{"compound": "gas-phase reaction Se(SiMe3)2 + HF → Se(SiMe3)F + SiHMe3", "method": "CCSD(T)//PBE0-D3(BJ)", "remark": "not checked against measurements", "298 K reaction enthalpy [kJ/mol]": 206.0}
{"compound": "the gas-phase reaction SiH3N(C(CH3)(NCH(CH3)2))(CH(CH3)2) → HiPr-amd + SiH2", "system": "HiPr-amd: N,N'-diisopropylacetamidine", "method": "CCSD(T)//PBE0-D3(BJ)", "remark": "not checked against measurements", "ΔHr(T = 298 K) [kJ/mol]": 267.2}
{"compound": "free-standing rutile (P42/mnm) GeO2(101) slab with 6 cation layers", "system": "2×1 cell, with 1 H2O taken up on each face per 46 Å² cell", "method": "one-shot HSE06 on r2SCAN+rVV10 orbitals and geometries", "remark": "this method missed its lab check; sensitive to the arrangement of H; the k-mesh can miss a band edge", "bulk-referenced ionization potential (average of the two surfaces) [eV]": 8.75}
{"compound": "GeAsSe", "space_group": "Pnna", "system": "interstitial Cr", "method": "HSE", "remark": "this charge state isn't settled", "nearest-neighbor Cr-Se distance (charge state +2) [Å]": 2.57, "nearest-neighbor Cr-Se distance (charge state +1) [Å]": 2.54, "nearest-neighbor Cr-Se distance (charge state 0) [Å]": 2.54, "nearest-neighbor Cr-Se distance (charge state -2) [Å]": 2.49}
{"compound": "clean NiAl(110)", "system": "surface Al atom (bonded to 6 Ni and 4 Al, and to O of the adsorbate; level with the adsorbate-free surface's top heavy atom; one of 2 alike) beside intact adsorbed OH, coverage 1.08 per nm²", "method": "r2SCAN+rVV10", "shortest Al–Ni bond length [Å]": 2.45, "longest Al-Ni bond distance [Å]": 2.60, "min. Al-Al bond distance [Å]": 2.83, "d_max(Al–Al) [Å]": 2.95, "d(Al–O_ads) [Å]": 1.94}
{"compound": "calcium and tantalum co-doped GaN, rocksalt phase, at 25% and 12.5% of the cation sites, respectively", "system": "stress-free, one quasi-random Ga30Ca12Ta6N48 cell", "method": "HSE06 on r2SCAN+rVV10 geometries", "remark": "not checked against measurements", "VBM position with the wurtzite VBM as zero, anion-aligned [eV]": -0.11, "CBM relative to wurtzite CBM (aligned at the anions) [eV]": 0.08}
{"compound": "single Ru atom on defective monolayer h-BN (free-standing, single N vacancy)", "method": "RPBE on r2SCAN+rVV10 geometries", "remark": "the same calculation in r2SCAN+rVV10 missed its lab check", "binding energy at the most stable site, relative to the free atom (positive = bound) [eV]": 5.56, "transition-state energy relative to the isolated atom, for passage through the sheet [eV]": -1.47, "energy of the most strongly bound site measured from the adatom state on the pristine sheet [eV]": -5.21, "energy relative to an adatom on the pristine sheet at the transition state for passing through [eV]": -1.12}
{"compound": "hydrogen interstitial (H_i) in a-In-Ga-Zn-O with In:Ga:Zn = 1:3:2", "system": "168-atom sample no. 6", "method": "HISS + transition-state theory with r2SCAN prefactors", "remark": "a learned potential made the glass; the activation energy is too high, to judge by measurements", "log10 D (cm²/s) at 100 °C, EF at the CBM, with trapping in charge state -1": -17.6, "log10 D (cm²/s) at 200 °C, EF at the CBM, with trapping in charge state -1": -14.1, "log10 D (cm²/s) at 300 °C, EF at the CBM, with trapping in charge state -1": -11.8, "log10 D (cm²/s) at 400 °C, EF at the CBM, with trapping in charge state -1": -10.3}
{"compound": "SiC", "space_group": "P63mc", "system": "cleavage on the (10-10) plane, 4H polytype, cut between atomic planes 0.89 Å apart, with Si and C outermost on both sides", "method": "r²SCAN", "unrelaxed E_sep (opening δ = 1.05 Å) [J m⁻²]": 4.862, "unrelaxed E_sep (opening δ = 1.4 Å) [J m⁻²]": 6.187, "unrelaxed E_sep (opening δ = 1.9 Å) [J m⁻²]": 7.237, "unrelaxed E_sep (opening δ = 2.6 Å) [J m⁻²]": 7.456, "unrelaxed E_sep (opening δ = 3.6 Å) [J m⁻²]": 7.536, "decohesion energy for complete rigid separation [J m⁻²]": 7.576}
{"compound": "rutile-phase TiO2 containing 1 In in place of Ti and 1 Cl in place of O per 8 formula units", "system": "lowest arrangement found, stress-free, space group Cm, the ideal rutile cell's axes a ≤ b", "method": "r2SCAN+rVV10", "remark": "not checked against measurements", "cell length a [Å]": 4.735, "b [Å]": 4.736, "lattice parameter c [Å]": 3.027, "volume per f.u. [Å³]": 33.84, "maximum angular distortion of the unit cell from 90° [degrees]": 4.2}
{"compound": "am-InGaZnO4", "system": "Ga atom (bonded to 4 O at 1.82 to 1.94 Å), defect-free, quenched sample 4", "method": "HSE06 on r2SCAN geometries", "remark": "such values missed their lab check; a learned potential made the glass", "⁷¹Ga QCC (C_Q) [MHz]": 25.7}
{"compound": "missing O atom near the interface of amorphous HfO2 with amorphous In3GaZn2O8", "system": "2.8 Å into the amorphous In3GaZn2O8 from interface 2, total charge 0, reaction: the O vacancy + H2 → 2 H on its cations", "method": "HISS", "remark": "one path at one site in one model; not checked against measurements", "forward barrier height [eV]": 0.70, "ETS − EFS [eV]": 1.20, "reaction energy ΔEr (EFS − EIS) [eV]": -0.50}
{"compound": "solid Ru(C5Me5)(C11H11) (C11H11 has SMILES Cc1ccc(C)[c-]2cccc12)", "system": "molecular crystal, space group P21/c, 4 formula units per primitive cell", "method": "rev-vdW-DF2", "density [g/cc]": 1.493, "lattice constant along the unique axis [Å]": 13.934}
{"compound": "germanium interstitial in amorphous Si3N4", "system": "charge 0, mean over cells", "method": "r²SCAN", "remark": "a learned potential made the glass; the guest binds to a flaw of the glass in some cells", "QTAIM charge of Ge at the start of migration [e]": 0.63, "net magnetic moment (spin) before the hop [μB]": 0, "shortest interatomic distance to Ge in the initial state of migration [Å]": 1.93, "lattice strain energy of the amorphous network before the migration jump [eV]": 3.87}
{"compound": "otherwise H-covered Si(001)-2×1 with rebonded SB steps", "system": "reaction SiH3Cl(g) → SiH3* + Cl* (dissociative adsorption) at the two atoms of the upper terrace's last dimer (bare Si and bare Si), 4.73 nm² cell", "method": "r2SCAN+rVV10", "remark": "not checked against measurements", "adsorption energy of the reactant before it reacts (negative values mean binding) [eV]": -0.28, "reaction energy from separated reactants to product [eV]": -2.33}
{"compound": "bare Cu(111) surface", "system": "reaction RuCp2 → C10H9Ru* + H* (by C-H scission; RuCp2 = bis(cyclopentadienyl)ruthenium) at a full inhibitor layer of 3-hexyne (bound by hexyne → C6H9* + ½ H2; 2.7 per nm²), less one molecule per cell,, 1.48 nm² cell, gas at 10 Pa", "method": "transition-state theory on rev-vdW-DF2//r2SCAN+rVV10", "remark": "not checked against measurements; an unconfirmed saddle; the inhibitors move aside, over an unknown barrier; with estimated vibrations", "Ea(from adsorbed state, 250 °C) in the Arrhenius rate law [eV]": 1.28, "log10 of the rate constant from the adsorbed state in s⁻¹ at 250 °C": 0.4, "log10 of the backward rate constant (s⁻¹) at 250 °C": 5.4, "log10 of the reaction probability per surface collision at 250 °C": -9.9}
{"compound": "cubic Y2O3", "system": "substitutional nitrogen impurity at the oxygen site (NO), charge +2, spin 1/2, about C1 symmetry, nucleus: O with 4 Y at 2.17 to 2.35 Å, 4.65 Å from the atom with the most spin", "method": "HSE", "smallest-magnitude principal value of the ¹⁷O hyperfine tensor [MHz]": -0.78, "intermediate-magnitude principal value of the ¹⁷O hyperfine tensor [MHz]": -0.85, "¹⁷O HFC principal value Aii (greatest in magnitude) [MHz]": -4.16, "core-polarization contribution to the ¹⁷O isotropic hyperfine coupling constant [MHz]": 0.89}
{"compound": "vacant O site at the 180° domain wall lying in the (010) plane of the polar o-phase (Pca2₁) of HfO2", "system": "with the tetragonal pattern reversed and the polar layers in register, which is locally Pbca, at +1% biaxial strain across the polar axis, charge 0, defect at (0.25, 0.25, 0.25) of the non-polar parent's cell, 4-fold O site, one defect per 53 Å² of wall, wall moving with oxygen crossing the cation plane", "method": "LDA on r2SCAN+rVV10 geometries", "remark": "not checked against measurements", "Eb (wall step through the defect, easier direction) [eV]": 0.877, "energy barrier for the domain wall to step through the defect in the harder direction [eV]": 0.888, "Ea for domain-wall motion past the defect (overall, easy direction) [eV]": 0.877, "highest overall energy barrier for domain-wall motion past the defect in the harder direction [eV]": 0.888, "energy barrier for moving the defect-free domain wall over the same wall area [eV]": 0.855}
{"compound": "the reaction Ru(dmbd)(CO)3* → Ru(dmbd)(CO)2* + CO* on Ru(0001) precovered with 5.0 O per nm²", "system": "1.59 nm² cell, dmbd: 2,3-dimethylbutadiene", "method": "r2SCAN+rVV10//rev-vdW-DF2", "remark": "the same calculation in rev-vdW-DF2 missed its lab check on clean surfaces' barriers", "forward activation barrier from the adsorbed reactant [eV]": 0.09, "transition-state energy referenced to the vapor-phase reactant [eV]": -3.42, "ΔETS relative to the clean surface (gas-phase reference for both) [eV]": 0.80}
{"compound": "N dangling bond with three Al back bonds close to the interface of Al2O3 on (0001) Al0.25Ga0.75N", "system": "1.1 Å into the Al0.25Ga0.75N from interface 2, the N face, (000-1), of Al0.25Ga0.75N against Al2O3, total charge +1, reaction: among the atoms of N-H + H on an anion, a step that breaks N-H, Al-O and O-H and forms N-H and O-H", "method": "HSE06 + transition-state theory with a kT/h prefactor", "remark": "one path at one site in one model; a more direct path may be much lower; not checked against measurements", "lg(kf/s⁻¹), ZPE-corrected, at 125 °C": -11.1, "lg(kf/s⁻¹), ZPE-corrected, at 400 °C": -1.1, "base-10 logarithm of the reverse rate constant (s⁻¹) including zero-point energy at 125 °C": 0.7, "base-10 logarithm of the reverse rate constant (s⁻¹) including zero-point energy at 400 °C": 5.9}
{"compound": "α-quartz SiO2", "space_group": "P3221, No. 154", "system": "defect pair of a substitutional phosphorus impurity at the silicon site and hydrogen at an interstitial site (P_Si–H_i), in its lowest form at each charge", "method": "HSE", "remark": "not checked against measurements", "lowest eigenvalue of the elastic dipole tensor in charge state 0 (positive for lattice expansion) [eV]": -5.9, "middle principal value of the elastic dipole tensor Pij at q = 0 (positive = expands the crystal) [eV]": 2.9, "largest principal value of the elastic dipole tensor in charge state 0 (positive for lattice expansion) [eV]": 4.8}
{"compound": "transition state for the gas-phase silylation reaction ZrCl4 + SiHCl3 → Zr(SiCl3)Cl3 + HCl", "system": "singlet path", "method": "ωB97X-D3(BJ)", "r_H–Cl (forming bond) [Å]": 1.43, "MBO of the forming H–Cl bond": 0.59}
{"compound": "F on O's site in amorphous In-Ga oxide (In:Ga = 3:1)", "system": "charge -1, as a fluoride ion, with two electrons trapped near it, with F bonded to Ga at 2.04 Å, In at 2.20 Å", "method": "r²SCAN", "remark": "a learned potential made the glass; in a larger cell the conduction band may take its electrons", "highest harmonic vibrational frequency of the defect atoms (host fixed) [cm^-1]": 348, "Bader effective charge of that F [e]": -0.83}
{"compound": "an isolated pair of neutral B and O atoms", "system": "lowest electronic state found, relative to the separate atoms", "method": "scalar-relativistic MP2", "remark": "not checked against measurements", "pair interaction energy at an interatomic distance of 0.05 Å [eV]": 8368.0, "pair interaction energy at an interatomic distance of 0.07 Å [eV]": 5372.3, "pair interaction energy at an interatomic distance of 0.1 Å [eV]": 3243.1, "pair interaction energy at an interatomic distance of 0.125 Å [eV]": 2299.1, "pair interaction energy at an interatomic distance of 0.15 Å [eV]": 1695.5, "pair interaction energy at an interatomic distance of 0.2 Å [eV]": 994.7}